Compound & Symmetry & System & Theory & Result \\
\hline
orthorhombic Ca2 H4 Ru1 & Cmcm & - & hybrid DFT (HSE06) & calculated direct band gap 1.36 eV \\
cubic Al4 Cr1 & Im$\bar{3}$m & - & DFT (r2SCAN) & calculated direct band gap 0.13 eV \\
(110) monoclinic Hf1 Mo1 O4 surface & P2/c & - & DFT (r2SCAN) & surface energy 1.25 J/m² \\
tetragonal Al4 Fe5 & I4/mmm & - & DFT (r2SCAN) & K$_{0}$ 137 GPa \\
tetragonal Ca2 O1 P2 Sr2 & I4/mmm & - & diffusion Monte Carlo on cohesion (with LDA's fixed nodes, against r2SCAN+rVV10) & cohesive energy correction ΔE$_{coh}$ from diffusion quantum Monte Carlo -0.35 eV/atom \\
BiCuOS & P4/nmm & (114) surface & DFT (r2SCAN) & surface energy 0.60 J/m² \\
orthorhombic Al1 Ca1 La3 O8 Sr1 & Amm2 & - & hybrid DFT (HSE06) & calculated E$_{gap}$ 4.29 eV \\
(010) orthorhombic Pt1 Sc2 surface & Pnma & - & DFT (r2SCAN) & work function Φ 3.47 eV \\